First-principles data

At the r2SCAN level, an Zn atom occupying an Zr site in amorphous Zr41Si11N48 (arithmetic mean over sites) (remark: not checked against measurements; a learned potential made the glass; other atoms move most in some hops; some hops don't start from their lowest state; some hops differ from the host atom's; only 2 sites gave a value; sites were chosen for an easy hop of the host's atom) shows a relative activation energy for vacancy hopping vs Zr (barrier difference less binding) of -1.53 eV.